compound, space group, system, method, remark, result, measured
tetragonal Mo5Si3, -, -, DFT (r2SCAN), -, density 8.23 g/cm³; signed distance to the hull of all other phases (positive above) -28 meV per atom; cohesive energy Ec 5.66 eV per atom; electronic DOS g(EF) 0.50 per eV per atom, density 8.1 g/cm³ (tetragonal)
Ti2Ni3Ir3, "P4mm, #99", -, r2SCAN+rVV10, -, atomic volume 13 Å³ per atom, -
beta-TeO2, -, -, "the study of doping limits (r2SCAN+rVV10, against HSE06's band edges)", -, "upper limit of the Fermi level under n-type doping, measured down from the CBM 0.41 eV; p-type doping limit above the VBM 0.61 eV", -
Hf2AgN(10-10), "P6_3/mmc, #194", -, DFT (r2SCAN), -, surface energy σ 1.7 J m⁻², -
MgBr2, P-3m1, -, r2SCAN+rVV10, -, barrier height for layer gliding 0.96 meV Å⁻²; interlayer sliding barrier (at the harder gap if there are two) 0.96 meV Å⁻², -
CeNi2As2, I4/mmm, (103) surface, RPBE, -, H adsorption energy (RPBE) 0.443 eV; RPBE-calculated adsorption energy E_ads for CO -0.96 eV; RPBE adsorption energy of H relative to that of CO 1.40 eV, -
AgPbSbTe3, Imm2, neutral Ag vacancy, r2SCAN+rVV10, -, change in total cell magnetization due to one vacancy 0.00 μ_B, -
Ni3Pt4, "R3, #146", spin polarisation off, DFT (r2SCAN), -, density 16.98 g/cm³; cohesive energy Ec 5.25 eV per atom; electronic DOS g(EF) 2.281 per eV per atom, -
Ra2AuScO4(110), "P4/mmm, #123", -, DFT (r2SCAN), may be polar, surface energy σ 1.7 J m⁻², -
NdCrO4, I41/amd, (100) surface, DFT (r2SCAN), 4f levels left out, electron affinity Eea calculated with a semilocal XC functional 4.86 eV; E_vac − E_VBM (semilocal DFT) 5.05 eV, -
SrAlSiN3, "P2_1, #4", -, DFT (r2SCAN), -, total magnetic moment per atom 0.0 μB/atom, -
Ba3Al2Si2(001), "Immm, #71", -, RPBE, -, N adsorption energy (RPBE) -0.31 eV, -
CsK3, P63/mmc, (21-30) surface, r2SCAN+rVV10, perhaps lowered by a distortion, surface energy σ 0.1 J m⁻², -
Nb3AlC2, P63/mmc, -, DFT (PBEsol), -, density 6.91 g/cm³; signed distance to the hull of all other phases (positive above) -11 meV per atom; electronic DOS g(EF) 0.28 per eV per atom, -
MgPd2Al, P4/mmm, (102) surface, DFT (r2SCAN), -, surface energy σ 1.3 J m⁻², -
Ca3Ga2Sn2, "Immm, #71", F_i defect, DFT (r2SCAN), -, single-atom fluorine binding energy in the host 4.95 eV; relaxation volume of one F interstitial 4.9 Å^3; total magnetic moment of the cell with one extra F atom relative to the pristine cell 0.00 μ_B, -
KSrBi2, P4/mmm, -, DFT (r2SCAN), -, incompressibility 19 GPa, -
Y6In2O, "Fm-3m, #225", -, DFT (r2SCAN), -, calculated energy band gap 0.0 eV, -
V3SiN, Cmcm, -, r2SCAN+rVV10, -, E_f -0.9 eV per atom, -
TiW2Re(110), "F-43m, #216", -, DFT (r2SCAN), -, surface energy σ 3.3 J m⁻², -
VOBr, "Pmmn, #59", -, r2SCAN+U+rVV10, -, barrier height for layer gliding 4.36 meV Å⁻²; interlayer sliding barrier (at the harder gap if there are two) 4.36 meV Å⁻², -
ZrRh3Ge2, "Pmc2_1, #26", -, DFT (r2SCAN), -, incompressibility 183 GPa, -
Mg7Ga, "Pmmn, #59", -, DFT (r2SCAN), -, incompressibility 43 GPa, -
claudetite (As2O3), -, -, r2SCAN+rVV10, -, calculated minimum direct band gap 4.36 eV, band gap 4.0 eV (monoclinic)